Calculations on Fr2Ni3Te4 (110) [Fmmm, #69] (11.4 Å thick) with BEEF-vdW (remark: doubtful: it includes the strain energy of another functional's geometry) yield an E_surf of 0.50 J/m^2.

With vdW-DF3-opt2, we obtain for Sc4IrPt2Zn [R-3m, #166] an average DOS within approximately ±0.4 eV of the Fermi level of 0.612 states/eV per atom.

Experiment gives Ga0.8Al0.2As (alloy, F-43m) a band gap of 1.7 eV (film, host layers of quantum well solar cell). Calculations on ordered Ga0.8Al0.2As (100) [Imm2, #44] (6.0 Å thick) with HSE06@PBE yield a calculated Eg of 0.88 eV.

With MS1, we obtain for La4Co2Zn2Cd [P2/m, #10] (remark: doubtful: it includes the strain energy of another functional's geometry) an E_f of -0.21 eV/atom.

With r²SCAN, we obtain for a (001) film of Pb2RuBiO6 (about 8 Å thick (on the ordered crystal's own axes)) (remark: not the ground state) a magnetization M of 0.30 μ_B/atom.

Calculations on ordered Cs0.5K0.5PtO2 [Amm2, #38] with r²SCAN yield a cell volume per atom of 22.8 Å3/atom.

Calculations on a two-dimensional crystal of Sb2Te3 [P-3m1, #164] (3-layer slab) with HISS yield an ionization potential (IP) of 5.03 eV.

With GFN1-xTB (tight binding), we obtain for TaW3S2Se6 [Pm] an average DOS within approximately ±0.4 eV of the Fermi level of 0.343 states/eV per atom.